With r2SCAN, we obtain for Ga4As2BiP (I-4) (+1.6% biaxial strain in the (110) plane) a (110) out-of-plane strain of -0.768 %.
Calculations on D022 vanadium trialuminide (+1% biaxial strain in the (110) plane) with r2SCAN yield a (110) out-of-plane strain of -0.228 %.
Calculations on HfSiO4 (I41/amd) (+2% biaxial strain in the (110) plane) with HSE06 yield a (110) out-of-plane strain of -2.296 %.
With r2SCAN, we obtain for CoGa2 (P4/mmm) (-2% biaxial strain in the (110) plane) a (110) out-of-plane strain of 2.068 %.
With r2SCAN, we obtain for MgC2 (P42/mnm) (-0.8% biaxial strain in the (110) plane) a (110) out-of-plane strain of 0.227 %.
Calculations on ε-dititanium nitride (-2% biaxial strain in the (110) plane) with PBEsol yield a (110) out-of-plane strain of 1.015 %.
Calculations on rutile SnO2 (P42/mnm) (+3.6% biaxial strain in the (110) plane) with r2SCAN yield a (110) out-of-plane strain of -1.309 %.
With r2SCAN, we obtain for NiIr5 (P4/mmm) (+2% biaxial strain in the (110) plane) a (110) out-of-plane strain of -1.585 %.
Calculations on GaMoNbSc (P4mm) (-0.5% biaxial strain in the (110) plane) with r2SCAN yield a (110) out-of-plane strain of 0.455 %.
Calculations on Mn3VNb2 (P4/mmm) (+3% biaxial strain in the (110) plane) with r2SCAN yield a (110) out-of-plane strain of -2.774 %.
Calculations on Ba3Lu2O7 (I4/mmm) (+1% biaxial strain in the (110) plane) with r2SCAN yield a (110) out-of-plane strain of -0.758 %.
With r2SCAN, we obtain for Ga2AlN3 (I-4m2) (-0.75% biaxial strain in the (110) plane) a (110) out-of-plane strain of 0.802 %.
With r2SCAN, we obtain for stannite Cu2HgSiTe4 (I-42m) (+1% biaxial strain in the (110) plane) a (110) out-of-plane strain of -0.729 %.
With r2SCAN, we obtain for bismuth oxytelluride (I4/mmm) (-1.6% biaxial strain in the (110) plane) a (110) out-of-plane strain of 0.980 %.
Calculations on CaMg2H6 (P4/mmm) (+2.4% biaxial strain in the (110) plane) with r2SCAN yield a (110) out-of-plane strain of -1.186 %.
With r2SCAN, we obtain for SnHfO4 (I-4m2) (+1.6% biaxial strain in the (110) plane) a (110) out-of-plane strain of -1.956 %.
Calculations on Zn2MgO3 (I-4m2) (-0.75% biaxial strain in the (110) plane) with r2SCAN yield a (110) out-of-plane strain of 1.111 %.
With r2SCAN, we obtain for V3HfP2 (I4mm) (+0.75% biaxial strain in the (110) plane) a (110) out-of-plane strain of -0.336 %.
Calculations on Al2SrTe4 (P4/nbm) (-1% biaxial strain in the (110) plane) with r2SCAN yield a (110) out-of-plane strain of 0.600 %.
With r2SCAN, we obtain for ordered In0.5Al0.5P (P-4m2) (+1% biaxial strain in the (110) plane) a (110) out-of-plane strain of -1.039 %.
With r2SCAN, we obtain for InRu2Y3 (P4/mmm) (+1% biaxial strain in the (110) plane) a (110) out-of-plane strain of -0.913 %.
Calculations on SrMgZnGa2 (I-4m2) (+0.75% biaxial strain in the (110) plane) with r2SCAN yield a (110) out-of-plane strain of -0.446 %.
With r2SCAN, we obtain for lithium oxide (P4_2/mnm) (-3.6% biaxial strain in the (110) plane) a (110) out-of-plane strain of 0.958 %.
With r2SCAN, we obtain for Ti5MoCo4 (P4/mmm) (-1.5% biaxial strain in the (110) plane) a (110) out-of-plane strain of 1.518 %.
With r2SCAN, we obtain for Al3PSb2 (I-4m2) (-1% biaxial strain in the (110) plane) a (110) out-of-plane strain of 0.933 %.
Calculations on chalcopyrite CuBS2 (+3% biaxial strain in the (110) plane) with r2SCAN yield a (110) out-of-plane strain of -1.520 %.
With r2SCAN, we obtain for Y2NBi (P4/nmm) (-2% biaxial strain in the (110) plane) a (110) out-of-plane strain of 0.544 %.
With r2SCAN, we obtain for AgInTe2 (I-42m) (+0.5% biaxial strain in the (110) plane) a (110) out-of-plane strain of -0.069 %.
Calculations on CdPb6Se7 (I4/mmm) (+1% biaxial strain in the (110) plane) with HSE06 yield a (110) out-of-plane strain of -0.165 %.
With r2SCAN, we obtain for AlCoMn2 (F-43m) (-3% biaxial strain in the (110) plane) a (110) out-of-plane strain of 1.966 %.
Calculations on AuRaSeF (P4/nmm) (-0.5% biaxial strain in the (110) plane) with HSE06 yield a (110) out-of-plane strain of 0.649 %.
With HSE06, we obtain for Ga2Se2Te (I41md) (-1.5% biaxial strain in the (110) plane) a (110) out-of-plane strain of 1.107 %.